DFT results

Ni₂K₂Si₂O₇ (space group C2/m, no. 12), neutral vacancy on the O sublattice by r2SCAN+U → vacancy-induced Δμ_tot 0.00 μ_B
Ca2Cd2As2Se (space group R-3m), neutral Se vacancy by r2SCAN+rVV10 → vacancy-induced Δμ_tot 0.00 μ_B